SevenNet-l3i5 (machine-learned potential) predicts that La2FeSiO6 [P-1] (remark: not the ground state) has a mean atomic volume of 11.6 Å³/atom.
SevenNet-0 (machine-learned potential) gives CoAuSi2 [Pmn21] (-1.2% uniaxial strain along [100]) (remark: doubtful: it relaxed to a cell whose proportions differ from the given one's by over 8%) a strain-induced change in total energy of 0.314 meV per atom and a uniaxial stress (tension positive) of -0.589 GPa.